Computed values

HSE06 on r2SCAN geometries predicts that an O atom (bonded to 3 In and 1 Zn; 3.40 Å from the defect) at an O vacancy (charge +2; the missing O was bonded to 2 In and 2 Zn; nearest metals Zn at 1.8 Å, Zn at 2.0 Å, In at 2.4 Å, In at 2.4 Å and Ga at 3.1 Å) in amorphous In-Ga-Zn oxide (In:Ga:Zn = 5:1:3) (remark: such values missed their lab check; a learned potential made the glass; includes a lasting rearrangement of the glass) has a ¹⁷O QCC (C_Q) of 3.24 MHz.

r2SCAN meta-GGA predicts that SnO$_{2}$ (space group P42/mnm) with 2.08% of the Sn atoms replaced by As (5.7×10²⁰ cm⁻³) (periodic array of neutral dopants, at the undoped r2SCAN lattice, no spin-orbit coupling) (remark: not checked against measurements) has a Fermi level position with respect to the conduction band edge (E$_{F}$ − E$_{c}$) of 0.857 eV.

r2SCAN meta-GGA gives an unsupported Ø 0.8 nm nanowire with [110] axial orientation, made of HfN (space group Fm$\bar{3}$m) (14 atoms per repeat, as Hf7N7, 300 K, current along the wire) (remark: not checked against measurements; magnetic here, unlike the bulk, perhaps spuriously; another spin state competes; gapped, so only thermal carriers conduct and the value is very unsure) a ballistic conductance of 0.566 G₀, an area-normalized ballistic conductance of 0.0873 ×10¹⁵ S/m², an area-normalized ballistic conductance relative to bulk of 0.0756, an electrical conductivity normalized to the bulk value for the same constant relaxation time of 0.0124 and a ratio of majority-spin to total ballistic conductance of 47 %.

DLPNO-CCSD(T)/CBS//B3LYP-D4 plus ωB97M-V/SMD solvation gives the aqueous cleavage of the Si-N bond of SiF2-NH in the ring SiF2NH(SiH2NH) (a cluster model of silicon nitride) by OH⁻ (3 further explicit waters, etchant at 1 mol/L, associative path) (remark: this method missed its lab check; the change with temperature is unreliable; ωB97M-V's Si-N barriers are far below those from measured etch rates) a log₁₀(k$_{TST}$/s⁻¹) per bond (80 °C, [etchant] = 1 M) of 5.5.